Computed values

Al1 Ga2 Sc2 [Fdd2] was studied in DFT-r2SCAN, where its volume equals 19 Å³/atom. calcium fluoride (CaF2) [P42/mnm] was studied in r2SCAN shifted to the HSE06 gap, where its onset of direct absorption at 1 per μm equals 9.16 eV, its calculated onset above band gap equals 0.18 eV, its onset of direct absorption at 10 per μm equals 9.80 eV, its direct absorption at 589 nm equals 0.00 per μm and its efficiency of an ideal solar cell 0.5 μm thick by direct absorption equals 0.0 %.